DFT results

free-standing Hf$_{0.5}$Zr$_{0.5}$O$_2$ slab (parent phase: polar orthorhombic Pca21, orientation: (001), cation layers: 6), P ∥ c, alternating Hf/Zr planes, 1×2 cell, 3 adsorbed F⁻ (+ face) and 3 O → F (− face) per 53 Å²
functional: r2SCAN+rVV10
remark: not checked against measurements; it may have no barrier to the lower form; only metastable
polar displacement in the film's middle as a share of the bulk's (along the bulk's direction): 163 %
polar displacement of the cations relative to the anions in the film's middle (in-plane magnitude): 0.043 Å
polar displacement of the cations relative to the anions in the film's middle (toward the positive face): 0.473 Å